Simulation summary

At the SCAN+rVV10 level, a neutral germanium-on-silicon antisite in ordered Sn0.25Si0.25Ge0.5 (P-4m2) (32-atom cell, μi = μi(pure element)) (remark: doubtful: it includes the strain energy of another functional's geometry) shows a defect formation energy of -0.12 eV.
According to PET-MAD-S 1.6 (machine-learned potential), a neutral copper-site vacancy (site 2 of 2) in CuSr (Pnma) (Cu-rich limit, 32-atom supercell) has a defect formation energy of 0.44 eV.
At the SevenNet-0 (machine-learned potential) level, a neutral hafnium-on-iridium antisite in IrFeTiHf (F-43m) (32-atom cell, μi = μi(pure element)) shows a defect formation energy of 2.90 eV.
At the rev-vdW-DF2 level, a neutral sulfur-site vacancy (site 2 of 4) in SnHfS4 (P-3m1) (36-atom cell, μi = μi(pure element)) shows a defect formation energy of 4.08 eV.
At the rev-vdW-DF2 level, a neutral silicon-site vacancy (site 1 of 2) in ordered Sn0.5Si1.5GeC (Fmm2) (32-atom cell, μi = μi(pure element)) (remark: doubtful: it includes the strain energy of another functional's geometry) shows a defect formation energy of 0.12 eV.
According to r²SCAN, a neutral palladium-on-tantalum antisite in Zn2Pd9Ta (P4/mmm) (48-atom cell, μi = μi(pure element)) has a defect formation energy of 2.34 eV.
At the HSE06 level, a neutral strontium-site vacancy in FeRuSrGe2 (I-4m2) (25-atom cell, μi = μi(pure element)) (remark: doubtful: it includes the strain energy of another functional's geometry) shows a defect formation energy of 3.16 eV.
According to HSE06, a neutral carbon-site vacancy (next to 2 Ta and 4 Ti) in Ti3TaC4 (Cmmm) (32-atom cell, μi = μi(pure element)) (remark: doubtful: it includes the strain energy of another functional's geometry) has a defect formation energy of 0.93 eV.
At the PBEsol level, a neutral rhodium-on-palladium antisite in Cu5Pd2Rh (I4/mmm) (32-atom cell, μi = μi(pure element)) shows a defect formation energy of 0.61 eV.
At the r2SCAN+rVV10 level, a neutral lithium-on-nickel antisite in Li3SbNi2O6 (C2/m) (36-atom cell, μi = μi(pure element)) (remark: doubtful: it includes the strain energy of another functional's geometry) shows a defect formation energy of -1.11 eV.
According to PBEsol, a neutral Ni vacancy (8-fold site) in LaPdNi4 (Cmmm) (36-atom cell, from the pure elements) (remark: doubtful: a label or description may not fit the structure that was computed) has a defect formation energy of 1.68 eV.
According to r²SCAN, a neutral Pd vacancy in Pd2Te3 (R-3m) (35-atom cell, Te-rich) has a defect formation energy of 0.05 eV.
According to r²SCAN, a neutral Mo vacancy (site 2 of 3) in TaW2Mo3C3 (Cm) (27-atom cell, from the pure elements) (remark: doubtful: it includes the strain energy of another functional's geometry) has a defect formation energy of 2.36 eV.
At the rVV10 level, a neutral tellurium-site vacancy (site 3 of 5) in ordered InSbSe0.5Te2.5 (Cm) (30-atom cell, μi = μi(pure element)) shows a defect formation energy of 1.35 eV.
According to BEEF-vdW, a neutral gallium-on-phosphorus antisite in GaFrP (Immm) (30-atom cell, μi = μi(pure element)) (remark: doubtful: it includes the strain energy of another functional's geometry) has a defect formation energy of 1.62 eV.
At the LDA level, a neutral B vacancy (site 2 of 3) in AlB3P4 (R3m) (32-atom cell, from the pure elements) (remark: doubtful: it includes the strain energy of another functional's geometry) shows a defect formation energy of 3.31 eV.
According to TM, a neutral Sn vacancy in Ag5InSn (P4/mmm) (28-atom cell, from the pure elements) (remark: doubtful: it includes the strain energy of another functional's geometry) has a defect formation energy of 1.70 eV.
At the SCAN+rVV10 level, a neutral platinum-on-iridium antisite (site 3 of 3) in PtIr5Mo2 (Amm2) (32-atom cell, μi = μi(pure element)) (remark: doubtful: it includes the strain energy of another functional's geometry) shows a defect formation energy of 0.14 eV.
At the rVV10 level, a neutral oxygen-site vacancy in plumbous oxide (I4/m) (Pb-rich limit, 24-atom supercell) shows a defect formation energy of 0.84 eV.
According to revTPSS, a neutral Ge vacancy in Sr4GeS5 (I4) (40-atom cell, from the pure elements) (remark: doubtful: it includes the strain energy of another functional's geometry) has a defect formation energy of 1.64 eV.
According to r²SCAN, a neutral tungsten-on-tantalum antisite in WTaGeSi3 (P4mm) (24-atom cell, μi = μi(pure element)) has a defect formation energy of 0.37 eV.
At the SCAN+rVV10 level, a neutral platinum-site vacancy in AlPd5Pt2 (Pbam) (32-atom cell, μi = μi(pure element)) (remark: doubtful: it includes the strain energy of another functional's geometry) shows a defect formation energy of 1.70 eV.
According to BEEF-vdW, neutral carbon at an interstitial site in CuIr3 (C2/m) (Ir-rich limit, 36-atom supercell) (remark: doubtful: it includes the strain energy of another functional's geometry) has a defect formation energy of 2.24 eV.
At the PBEsol level, a neutral Y vacancy (3-fold site) in Y5Ir2Sb (Fmmm) (32-atom cell, from the pure elements) shows a defect formation energy of 2.69 eV.
According to r²SCAN, a neutral Ir-on-W antisite in WIr7 (Fm-3m) (32-atom cell, W-rich) has a defect formation energy of 1.46 eV.
At the PBEsol level, a neutral Ag interstitial in Ca2Ag3AlSn4 (P-4m2) (30-atom cell, from the pure elements) shows a defect formation energy of 1.25 eV.
According to r2SCAN+rVV10, a neutral indium-site vacancy (site 2 of 2) in Al5In2P4As3 (R3m) (42-atom cell, μi = μi(pure element)) (remark: doubtful: it includes the strain energy of another functional's geometry) has a defect formation energy of 3.10 eV.
At the rVV10 level, a neutral native niobium interstitial in MoNb2TaS8 (P-6m2) (48-atom cell, μi = μi(pure element)) shows a defect formation energy of -1.99 eV.
According to MS1, a neutral H interstitial in MoCr4Pt (F-43m) (24-atom cell, from the pure elements) (remark: doubtful: it includes the strain energy of another functional's geometry) has a defect formation energy of 0.41 eV.
According to HSE06+D3(BJ), a neutral S vacancy (site 1 of 5) in Hf2Zr2TaS10 (P-3m1) (45-atom cell, from the pure elements) (remark: doubtful: it includes the strain energy of another functional's geometry) has a defect formation energy of 4.35 eV.
At the PET-MAD-S 1.6 (machine-learned potential) level, neutral hydrogen at an interstitial site in In8Mg4Ba (C2/m) (26-atom cell, μi = μi(pure element)) shows a defect formation energy of 0.39 eV.
According to r²SCAN, a neutral aluminum-site vacancy (site 2 of 3) in ordered Ga0.5Al0.5As (P3m1) (36-atom cell, μi = μi(pure element)) has a defect formation energy of 4.41 eV.